Task: estimate the r²SCAN result for orthorhombic BaSbO₂Cl in Cmcm.
Answer: r2SCAN electronic dielectric constant 3.77

Q: What does r²SCAN give for BaMg2Bi2 in P-3m1?
A: The r2SCAN electronic dielectric constant is 10.54.

Q: What does r²SCAN give for hexagonal RbAs₄O₆I in P6/mmm?
A: The r2SCAN electronic dielectric constant is 4.08.

Task: estimate the r²SCAN result for BaZn(CO3)2 in R-3.
Answer: r2SCAN electronic dielectric constant 2.90